First-principles data

When LiNbO3 (Pbcm) is calculated with r2SCAN meta-GGA, the E<sub>f</sub> is -2.77 eV/atom. Experiment gives LiNbO3 (hexagonal, R3c) a formation enthalpy of -1365.2 kJ/mol (298 K).
We ran r2SCAN meta-GGA on Y<sub>6</sub>NpO<sub>12</sub> (R-3, no. 148) and found that its Np-site μ<sub>spin</sub> magnitude (incl. SOC) is 0.94 μ_B and its net spin magnetic moment including spin–orbit interaction is 0.94 μB per formula unit.
When K<sub>3</sub>VF<sub>6</sub> (C2/m, no. 12) is calculated with HSE06 hybrid DFT, the theoretical direct gap E<sub>g</sub>^dir is 3.70 eV.
When C<sub>15</sub>H<sub>12</sub>F<sub>2</sub>O<sub>2</sub> (P-1, no. 2) is calculated with HSE06 hybrid DFT, the theoretical E<sub>gap</sub> is 4.06 eV.